IrPt2 (space group P-3m1), (10-10) surface, 21.5 Å film; MS0 (remark: doubtful: it includes the strain energy of another functional's geometry); surface energy: 2.3 J/m2
Sc3CoIn2 (space group P4/mmm), (110) surface, 9.0 Å film; vdW-DF2 (remark: doubtful: it includes the strain energy of another functional's geometry); surface energy: 1.0 J/m2
AgInS2 (space group Pna21), (100) surface, 10.5 Å film; GGA-PBEsol; surface energy: 0.4 J/m2
Zr₆FeCo₅(010) (space group Cmmm), 20.0 Å slab; BEEF-vdW (remark: doubtful: it includes the strain energy of another functional's geometry); surface energy: 1.8 J/m2
CaPtAs(11-20) (space group P-6m2), 8.4 Å slab; SG4 (remark: doubtful: it includes the strain energy of another functional's geometry); surface energy: 1.1 J/m2
BaMnP₂S₈(11-20) (space group P-3), 8.7 Å slab; LDA (remark: doubtful: it includes the strain energy of another functional's geometry); surface energy: 0.7 J/m2
Ni₃AsS(010) (space group Pmc2₁), 12.9 Å slab; GGA-PBEsol; surface energy: 0.8 J/m2
Al₂MoO₆(001) (space group P4₂/mnm), 8.6 Å slab; PBEsol+U (remark: doubtful: it includes the strain energy of another functional's geometry); surface energy: 1.5 J/m2
Mg2CdZnTe4 (space group R3m), (11-20) surface, 6.7 Å film; MACE-MPA-0 (machine-learned potential); surface energy: 0.2 J/m2
Li₂NbF₆(10-11) (space group P-31m), 12.5 Å slab; LDA (remark: doubtful: it includes the strain energy of another functional's geometry); surface energy: 0.6 J/m2
Ca₄Sn₂N(001) (space group I4₁/amd), 21.5 Å slab; HSEsol (remark: doubtful: it includes the strain energy of another functional's geometry); surface energy: 0.6 J/m2
MgZrTiO₅(001) (space group C2/m), 10.2 Å slab; SevenNet-l3i5 (machine-learned potential); surface energy: 1.3 J/m2
LaRuIrP₂(100) (space group P4/nmm), 6.3 Å slab; GGA-PBEsol; surface energy: 1.7 J/m2
V (space group Im-3m), (111) surface, 7.7 Å film; r2SCAN+D3(BJ); surface energy: 3.5 J/m2; vs experimental value: V (bcc, Im-3m): mean surface energy = 2.5 J/m²
SrCa₅Zn₄(101) (space group P4/mmm), 10.8 Å slab; HSE (remark: doubtful: it includes the strain energy of another functional's geometry); surface energy: 0.7 J/m2
MoCoGe (space group Pnma), (001) surface, 3.5 Å film; r²SCAN; surface energy: 2.0 J/m2
BeZn₄Se₃Te₂(100) (space group Imm2), 8.1 Å slab; r²SCAN; surface energy: 0.3 J/m2
BaWFeP2 (space group I-4m2), (100) surface, 3.8 Å film; PBEsol+SOC; surface energy: 1.4 J/m2
rock-salt YSb (space group Fm-3m), (001) surface, 9.2 Å film; HSE (remark: doubtful: it includes the strain energy of another functional's geometry); surface energy: 0.6 J/m2
Ba₂SnTe₃(001) (space group C2/c), 4.5 Å slab; HSE; surface energy: 0.4 J/m2
NaLiTe(100) (space group P4/nmm), 6.7 Å slab; sX-LDA (remark: doubtful: it includes the strain energy of another functional's geometry); surface energy: 0.5 J/m2
AuBiO₂(110) (space group P2₁/m), 9.2 Å slab; GGA-PBEsol; surface energy: 0.8 J/m2
AlB2-type molybdenum diboride(11-20), 6.0 Å slab; GGA-PBEsol; surface energy: 2.5 J/m2
TiTa₂(110) (space group I4/mmm), 13.9 Å slab; r2SCAN+SOC; surface energy: 2.3 J/m2